DFT results

Task: estimate the HISS result for Ga on Hf's site near the interface of amorphous HfO2 on amorphous InGaZn4O7 (2.1 Å into the amorphous HfO2 from interface 2, at a site bonded to 8 O) (remark: one site in one model; a metastable level in HSE06; involves a charge at which the stack's own anions bond to each other; the same calculation in HSE06 missed its lab check).
Answer: Fermi level above the amorphous InGaZn₄O₇ VBM at which charge states +1 and 0 have equal formation energy 3.00 eV